First-principles data

With LAK, we obtain for Sc3AlN4 [P-43m] a hole mass (harmonic mean over directions) of 1.986 m_e.
With r2SCAN, we obtain for WSnS4 [Imma] (+1% uniaxial strain along [010], other dimensions held) a computed band gap of 0.00 eV.
With MACE-MPA-0 (machine-learned potential), we obtain for hexagonal ZrTa8AlC6 [P-6m2] a lowest optical phonon at the zone centre (negative if imaginary) of 27.50 cm⁻¹.
With PBE, we obtain for monoclinic Cu3Al5 [Pm] (-1.2% biaxial strain in the (001) plane) a lattice constant a of 4.524 Å, a lattice constant b of 2.760 Å, a lattice constant c of 9.322 Å, a density of 4.722 g/cm³, a mean distance to the nearest neighbour of 2.621 Å and a shortest distance from Al to its first shell of neighbours of 2.575 Å.
Calculations on trigonal Hg2SnS3 [P-3m1] with r2SCAN yield a density of states within about 0.2 eV of the Fermi level of 0.213 states/eV per atom.
With r2SCAN+rVV10, we obtain for orthorhombic SnGeSSe [Pmc21] a formation energy of -0.38 eV/atom.
Calculations on tetragonal Pb2TiHfO6 [P4/mmm] with PBEsol yield a computed band gap of 1.62 eV.
Calculations on monoclinic Ti4CN3 [C2/m] with r2SCAN yield a volume of 9.7 Å³/atom.